First-principles data

| Compound | Case | Functional | Remark | Result |
|---|---|---|---|---|
| Si(110) surface with its remaining dangling bonds terminated by H | reaction NH3(g) → NH2* + H* (dissociative adsorption) at two bonded surface atoms (bare Si and bare Si), cell cross-section 1.25 nm² parallel to the surface | transition-state theory on r²SCAN+rVV10 | this method missed its lab check on barriers | log10 r (r in s⁻¹ per free site), from the gas phase at 1 Torr and 800 °C 4.8; log10 r (r in s⁻¹ per free site), from the gas phase at 1 Torr and 1000 °C 4.5; lg(k/s⁻¹), adsorbed state → TS, at 400 °C 6.5; lg(k/s⁻¹), adsorbed state → TS, at 600 °C 8.0; lg(k/s⁻¹), adsorbed state → TS, at 800 °C 9.0; lg(k/s⁻¹), adsorbed state → TS, at 1000 °C 9.6 |
| hydroxylated α-cristobalite SiO₂(101) (4.9 OH/nm², single silanols) | etch step (*CH2)2(*O)SiF + HF(g) → (*CH2)2SiF2 + *OH (HF breaking the Si-O back bond; CH2 in place of two of the site's O neighbours), computational cell spanning 1.63 nm² in the surface plane | transition-state theory on r²SCAN+rVV10 | this method missed its lab check on barriers | log₁₀ of the barrier-crossing rate (s⁻¹ per free site) from the gas phase at 250 °C and 1 Torr -7.8; log₁₀ of the barrier-crossing rate (s⁻¹ per free site) from the gas phase at 600 °C and 1 Torr -3.7; log₁₀[k(25 °C)/s⁻¹] for reaction from the adsorbed complex -16.6; log₁₀[k(250 °C)/s⁻¹] for reaction from the adsorbed complex -4.2; log₁₀[k(600 °C)/s⁻¹] for reaction from the adsorbed complex 2.3 |
| Si₀.₅Ge₀.₅(001)-(2×1), clean surface | reaction SiH3CH3(g) → SiH2CH3* + H* (dissociative adsorption) at the two atoms of one dimer (bare Si and bare Si), cell cross-section 2.46 nm² parallel to the surface | transition-state theory on rev-vdW-DF2//r²SCAN+rVV10 | r2SCAN+rVV10 missed its lab check on barriers; one random arrangement of the alloy | log10 r (r in s⁻¹ per free site), from the gas phase at 1 Torr and 400 °C 2.2; log10 r (r in s⁻¹ per free site), from the gas phase at 1 Torr and 600 °C 2.2; log10 r (r in s⁻¹ per free site), from the gas phase at 1 Torr and 800 °C 2.2; log10 r (r in s⁻¹ per free site), from the gas phase at 1 Torr and 1000 °C 2.3; lg(k/s⁻¹), adsorbed state → TS, at 400 °C 9.9; lg(k/s⁻¹), adsorbed state → TS, at 600 °C 10.4 |
| bilayer-stepped 4H-SiC(0001), otherwise H-saturated | reaction C2H4(g) → C2H4* (addition to dangling bonds; one C atom bonds to each site) at an atom of a step's edge and the lower terrace's nearest (bare C and bare Si), cell cross-section 2.62 nm² parallel to the surface | transition-state theory on r²SCAN+rVV10 | this method missed its lab check on barriers | log10 r (r in s⁻¹ per free site), from the gas phase at 1 Torr and 1100 °C 3.3; log10 r (r in s⁻¹ per free site), from the gas phase at 1 Torr and 1350 °C 3.4; log10 r (r in s⁻¹ per free site), from the gas phase at 1 Torr and 1600 °C 3.4 |